Computed values

DFT-LDA predicts that KBiHf$_2$O$_6$ (Amm2) has a computed smallest direct gap of 3.732 eV.